Q: What does a calculation of effective masses (r2SCAN on HSE06's structure, without spin-orbit coupling) give for lead metaniobate (PbNb2O6) (space group #162)?
A: The smallest principal effective mass of holes is 0.60 m_0, the largest principal effective mass of holes is 0.75 m_0, the energy separation to the next band at the valence band maximum is 1.64 eV, the minimum interband spacing to the next-higher band over near-edge electron states is 0.12 eV and the smallest separation ΔE_min to the next band for near-edge hole states is 1.54 eV.

Task: estimate the a calculation of effective masses (r2SCAN on HSE06's structure, without spin-orbit coupling) result for radium barium sulfide (RaBaS2) (space group #166).
Answer: smallest principal effective mass of holes 0.98 m_0, largest principal effective mass of holes 1.03 m_0, energy separation to the next band at the valence band maximum 0.00 eV, minimum same-k energy spacing from the lowest conduction band to the next near the conduction band minimum in r²SCAN 2.82 eV and smallest separation ΔE_min to the next band for near-edge hole states 0.00 eV

Q: What does a calculation of effective masses (r2SCAN on HSE06's structure, without spin-orbit coupling) give for cadmium metagermanate ilmenite (space group #148)?
A: The smallest principal effective mass of holes is 2.30 m_0, the largest principal effective mass of holes is 3.59 m_0, the energy separation to the next band at the valence band maximum is 0.36 eV, the minimum interband spacing to the next-higher band over near-edge electron states is 4.23 eV, the smallest separation ΔE_min to the next band for near-edge hole states is 0.00 eV and the absolute CBM offset between spin channels is 0.00 eV.

Q: What does a calculation of effective masses (r2SCAN on HSE06's structure, without spin-orbit coupling) give for Li2NO2P (space group #36)?
A: The smallest principal effective mass of holes is 7.54 m_0, the largest principal effective mass of holes is 16.32 m_0, the energy separation to the next band at the valence band maximum is 0.39 eV, the minimum interband spacing to the next-higher band over near-edge electron states is 1.01 eV and the smallest separation ΔE_min to the next band for near-edge hole states is 0.00 eV.

Q: What does a calculation of effective masses (r2SCAN on HSE06's structure, without spin-orbit coupling) give for AsOYZn (space group #129)?
A: The smallest principal effective mass of holes is 0.29 m_0, the largest principal effective mass of holes is 1.99 m_0, the energy separation to the next band at the valence band maximum is 0.72 eV, the minimum interband spacing to the next-higher band over near-edge electron states is 0.00 eV, the smallest separation ΔE_min to the next band for near-edge hole states is 0.00 eV and the absolute CBM offset between spin channels is 0.00 eV.

Q: What does a calculation of effective masses (r2SCAN on HSE06's structure, without spin-orbit coupling) give for Cd2SiO4 (space group Fddd)?
A: The smallest principal effective mass of holes is 3.13 m_0, the largest principal effective mass of holes is 4.37 m_0, the energy separation to the next band at the valence band maximum is 0.11 eV, the minimum interband spacing to the next-higher band over near-edge electron states is 3.61 eV and the smallest separation ΔE_min to the next band for near-edge hole states is 0.00 eV.

Task: estimate the a calculation of effective masses (r2SCAN on HSE06's structure, without spin-orbit coupling) result for RbMgBO3 (space group P213).
Answer: smallest principal effective mass of holes 6.19 m_0, largest principal effective mass of holes 6.19 m_0, energy separation to the next band at the valence band maximum 0.17 eV, minimum interband spacing to the next-higher band over near-edge electron states 1.66 eV, smallest separation ΔE_min to the next band for near-edge hole states 0.00 eV and absolute CBM offset between spin channels 0.00 eV

When Ag2Se (P212121) is measured, the hole mass is 0.54 m_e.
Task: estimate the a calculation of effective masses (r2SCAN on HSE06's structure, without spin-orbit coupling) result for silver selenide (Ag2Se) (space group #63).
Answer: smallest principal effective mass of holes 0.22 m_0, largest principal effective mass of holes 1.79 m_0, energy separation to the next band at the valence band maximum 0.46 eV, minimum interband spacing to the next-higher band over near-edge electron states 0.22 eV, smallest separation ΔE_min to the next band for near-edge hole states 0.27 eV and r2SCAN mean effective mass m* of the heavier carrier type 0.50 m_0